Simulation summary

| Formula | Space group | Case | Method | Remark | Result | experimental value |
|---|---|---|---|---|---|---|
| BAlPSb | P3m1 | - | GGA-PBE | - | hole effective mass (harmonic mean over directions) 0.264 m0 | - |
| MgO | Fm-3m | - | GLLB-SC | - | hole effective mass (harmonic mean over directions) 1.065 m0 | - |
| CdCl4K2 | I4/mmm | - | GGA-PBEsol | doubtful | hole effective mass (harmonic mean over directions) 0.734 m0 | - |
| AlInN2 | R-3m | - | GGA-PBEsol | doubtful | hole effective mass (harmonic mean over directions) 0.688 m0 | - |
| Al3PSb2 | I-4m2 | - | LAK | - | hole effective mass (harmonic mean over directions) 0.251 m0 | - |
| berndtite (S2Sn) | P-3m1 | +0.5% biaxial strain in the (0001) plane | LDA (VWN) | - | hole effective mass (harmonic mean over directions) 0.600 m0 | - |
| 3C-CSi | - | +0.5% biaxial strain in the (001) plane | PBE+D3(BJ) | - | hole effective mass (harmonic mean over directions) 0.501 m0; strain-induced change in total energy 0.706 meV per atom; mean in-plane stress (negative in compression) 2.189 GPa | unstrained CSi (3C, F-43m): hole mass 0.45 m_e |
| Na2O | Fm-3m | at 5 GPa | PBE+D3 | doubtful | hole effective mass (harmonic mean over directions) 1.347 m0 | - |
| wurtzite BN | - | - | WC | - | hole effective mass (harmonic mean over directions) 0.707 m0 | - |
| GaN3Sc2 | I4/mmm | -3% uniaxial strain along [001] | GGA-PBE | - | hole effective mass (harmonic mean over directions) 0.363 m0 | - |
| TiSiO4 | F-43m | - | GGA-PBE | doubtful | hole effective mass (harmonic mean over directions) 1.647 m0 | - |
| As2CSr | R-3m | - | GLLB-SC | - | hole effective mass (harmonic mean over directions) 0.307 m0 | - |